DFT results

Calculations on an O atom (bonded to 1 In, 1 Ga and 2 Zn; 3.95 Å from the defect) at an O vacancy (charge +2; the missing O was bonded to 2 In, 1 Ga and 1 Zn; nearest metals Zn at 2.0 Å, In at 2.4 Å, Ga at 2.6 Å, In at 2.8 Å and Zn at 3.2 Å) in a-InGaZnO4 (cooling rate 3 K/ps) with r2SCAN (remark: not checked against measurements; a learned potential made the glass; without the cell's charged background, about 0.2 eV higher per unit of positive charge; with the core hole its sign may differ) yield an initial-state chemical shift of the O 1s binding energy from its mean in the defect-free film of 0.35 eV and a ΔEB(O 1s, initial state) with respect to the same site in the defect-free cell of -0.03 eV.
With HSE06, we obtain for the complex formed by Al replacing Si and B replacing Si in α-quartz silicon dioxide (P3221) (charge -1, spin 1/2, about C1 symmetry, nucleus: Si with 4 O at 1.60 to 1.62 Å, 3.61 Å from the atom with the most spin) (remark: HSE06, which gave the structure, may spread the hole too far) a site spin magnetisation (Voronoi-cell integration) of 0.001 electrons and a d contribution to the site's PAW-sphere spin magnetisation of 0.001 electrons.